{"formula": "Zr2Ti4CrN7", "sg": "I4/mmm", "case": "V substituting for Ti (site 2 of 2), 5% V", "xc": "DFT (PBEsol)", "remark": "not the ground state; doubtful", "lattice constant a [Å]": 3.061, "lattice constant c [Å]": 29.98, "mean distance from the doped site to its 6 nearest neighbours [Å]": 2.161, "change in volume per atom [%]": -0.189}
{"formula": "rhombohedral CsInBr3", "sg": "R-3", "case": "Cd-for-In substitution (site 1 of 2), substitution level 1/6", "xc": "DFT (r2SCAN)", "lattice constant a [Å]": 8.022, "lattice constant c [Å]": 19.84, "mean distance from the doped site to its 6 nearest neighbours [Å]": 2.786, "change in volume per atom [%]": -3.563}
{"formula": "GeHfO3", "sg": "R3m", "case": "(11-20) surface, 8.6 Å film", "xc": "sX-LDA", "electron affinity [eV]": 2.66}
{"formula": "YScAg4", "sg": "Cmmm", "case": "(100) surface, 7.6 Å film", "xc": "HISS", "theoretical band gap [eV]": 0.00}
{"formula": "tetragonal W4Rh5Zn(101) surface", "sg": "P4/mmm", "case": "10.9 Å slab", "xc": "DFT (r2SCAN)", "surface energy [J/m2]": 3.00}
{"formula": "Si8GeCSn6", "sg": "Cm", "xc": "PET-MAD-S 1.6 (machine-learned potential)", "formation energy [eV/atom]": 0.27}
{"formula": "V3S4", "sg": "P63/m", "case": "C substituting for S (4-fold site), 1 in 16", "xc": "DFT (PBEsol)", "substitution energy [eV]": 3.35}
{"formula": "cubic Sc2Pd", "sg": "Fd-3m", "xc": "hybrid DFT (HSE06)", "remark": "doubtful: it includes the strain energy of another functional's geometry", "formation energy [eV/atom]": -0.79}
{"formula": "cubic ZrCu4Al", "sg": "F-43m", "case": "Cd-for-Al substitution, 12.5% Cd doping", "xc": "MGGAC", "density of states within about 0.4 eV of the Fermi level [states/eV per atom]": 0.499}
{"formula": "tetragonal YCoAl5", "sg": "P4/mmm", "xc": "DFT (r2SCAN)", "formation energy [eV/atom]": -0.46}
{"formula": "trigonal KRhTe2", "sg": "P-3m1", "case": "Co-for-Rh substitution, substitution level 1/9", "xc": "hybrid DFT (HSE06)", "theoretical widest gap near the Fermi level [eV]": 0.930, "theoretical gap between filled and empty levels [eV]": 0.930}
{"formula": "cubic ordered Ta0.25Nb0.75B", "sg": "Pm-3m", "xc": "DFT (PBEsol)", "transverse speed of sound in a polycrystal [km/s]": 4.375, "elastic Debye temperature [K]": 631.2}
{"formula": "trigonal ordered Cd0.875Zn0.125Se0.625Te0.375", "sg": "P3m1", "xc": "HISS", "theoretical widest gap near the Fermi level [eV]": 1.239, "theoretical gap between filled and empty levels [eV]": 1.239}
{"formula": "TaMo10", "sg": "C2/m", "case": "(100) surface, 16.8 Å film", "xc": "vdW-DF-C09", "theoretical band gap [eV]": 0.00}
{"formula": "monoclinic LiCa2RuO6", "sg": "P2_1/c", "case": "neutral Ca-site vacancy, 40 atoms per supercell", "xc": "DFT (r2SCAN)", "density of states within about 0.4 eV of the Fermi level [states/eV per atom]": 0.341, "spin polarisation near the Fermi level [%]": 44.72, "net spin moment of the cell [μB]": 1.983, "largest spin moment on one atom [μB]": 0.412}
{"formula": "HfNiSi3", "sg": "Cmmm", "case": "(100) surface, 7.7 Å film", "xc": "HISS", "remark": "doubtful: it includes the strain energy of another functional's geometry", "surface energy [J/m2]": 1.56}
{"formula": "trigonal KLiHgF6", "sg": "P312", "xc": "PET-MAD-S 1.6 (machine-learned potential)", "elastic constant C44 [GPa]": 13.24, "Poisson's ratio (Hill average)": 0.331, "longitudinal speed of sound in a polycrystal [km/s]": 3.290, "transverse speed of sound in a polycrystal [km/s]": 1.655, "elastic Debye temperature [K]": 218.8}
{"formula": "tetragonal PtIn2(101) surface", "sg": "I4/mcm", "case": "10.6 Å slab", "xc": "HSEsol+SOC", "theoretical band gap [eV]": 0.00}
{"formula": "tetragonal ordered Ta0.875Nb0.125(100) surface", "sg": "I4/mmm", "case": "7.0 Å slab", "xc": "DFT-LDA", "remark": "doubtful: it includes the strain energy of another functional's geometry", "surface energy [J/m2]": 2.87}
{"formula": "trigonal Ag4CuIn(11-20) surface", "sg": "P3m1", "case": "5.9 Å slab", "xc": "AM05", "work function [eV]": 4.03}
{"formula": "tetragonal Sc3Ir2Cu", "sg": "P4/mmm", "xc": "SOGGA", "density of states within about 0.4 eV of the Fermi level [states/eV per atom]": 0.503}
{"formula": "tetragonal Y3Ru2Zn(110) surface", "sg": "P4/mmm", "case": "7.2 Å slab", "xc": "DFT-LDA", "remark": "doubtful: it includes the strain energy of another functional's geometry", "surface energy [J/m2]": 1.73}
{"formula": "tetragonal Ag4TiSe4", "sg": "I-42m", "case": "Hf-for-Ti substitution, substitution level 1/4", "xc": "DFT (r2SCAN)", "lattice constant a [Å]": 6.235, "lattice constant c [Å]": 11.67, "mean distance from the doped site to its 4 nearest neighbours [Å]": 2.538, "change in volume per atom [%]": 1.166}
{"formula": "Rb2Cu2TiS4", "sg": "P42/mcm", "case": "Hg substituting for Cu, 1 in 8", "xc": "DFT (r2SCAN)", "substitution energy [eV]": 2.09}
{"formula": "GaAl5", "sg": "P-6m2", "case": "(11-20) surface, 4.3 Å film", "xc": "optB88-vdW", "remark": "doubtful: it includes the strain energy of another functional's geometry", "surface energy [J/m2]": 0.88}
{"formula": "Sc2MnCo2Al", "sg": "C2/m", "xc": "optB86b-vdW", "remark": "doubtful: it includes the strain energy of another functional's geometry", "energy of mixing from Sc2Mn3Al and Sc2Co3Al in the R-3m structure [meV/atom]": 2.028}
{"formula": "Ta4NbW", "sg": "P4/mmm", "case": "(101) surface, 9.3 Å film", "xc": "DFT (PBEsol)", "surface energy [J/m2]": 3.06}
{"formula": "Ca4CuGa", "sg": "I422", "case": "neutral O interstitial, 24-atom cell", "xc": "DFT (r2SCAN)", "density of states within about 0.4 eV of the Fermi level [states/eV per atom]": 0.748}
{"formula": "rhombohedral Sc6MnZnN2", "sg": "R32", "xc": "MACE-MPA-0 (machine-learned potential)", "volume [Å³/atom]": 16.9}
{"formula": "monoclinic Sb2AsS2", "sg": "C2/m", "xc": "rVV10", "theoretical band gap [eV]": 0.16}
{"formula": "MnCoZn2", "sg": "Pmmm", "xc": "SevenNet-0 (machine-learned potential)", "volume [Å³/atom]": 12.6}
{"formula": "Ca5PdAu4", "case": "(110) slab, t ≈ 8 Å, outermost Au atoms replaced with Cu", "xc": "hybrid DFT (HSE06)", "density of states within about 0.2 eV of the Fermi level [states/eV per atom]": 0.457}